Calculated properties

crystal & system & method & remark & A_iso(²⁵Mg) [MHz] & axial component b of the ²⁵Mg hyperfine tensor (A∥ = A_iso + 2b) [MHz] \\
\hline
B1 magnesium oxide & Pt replacing Mg (Pt_Mg), charge -1, spin 1/2, about D4h symmetry, nucleus: Mg with 6 O at 2.09 to 2.13 Å, 2.95 Å from the atom with the most spin, mean of 4 alike & r2SCAN on HSE06 geometries & the isotropic part lacks core polarization & 0.64 & -0.14 \\